First-principles data

[HSE06 on r2SCAN geometries] InSb (F-43m) with Zn on 6.25% of the In sites (9.0×10²⁰ cm⁻³), periodic array of neutral dopants, at the undoped r2SCAN+rVV10 lattice, no spin-orbit coupling (remark: not checked against measurements): free holes per dopant = 1, calculated Eg (undoped host) = 0.320 eV
[r²SCAN] heavily doped GaAs (F-43m) with 3.12% substitution of Ga by Mn ([Mn] = 6.9×10²⁰ cm⁻³), periodic doping, neutral charge state, lattice vectors held at pristine r2SCAN values, -43m symmetry at the dopant, SOC off (remark: not checked against measurements; one dopant per cell can't show mixed charge states): free holes per dopant = 1
[HSE06 on r2SCAN geometries] diamond-structure Ge (Fd-3m) in which Mg replaces 1.56% of the atoms (N_Mg = 6.8×10²⁰ cm⁻³), non-SOC calculation, ordered array of neutral impurities, host at its undoped r2SCAN lattice constants, conduction band edge defined at L (remark: not checked against measurements): free holes per dopant = 2
[TASK on r2SCAN geometries] heavily doped BAs (F-43m) with 1.56% substitution of As by C ([C] = 5.7×10²⁰ cm⁻³), periodic dopants in charge state q = 0, undoped lattice parameters from r2SCAN, w/o SOC (remark: not checked against measurements): free holes per dopant = 1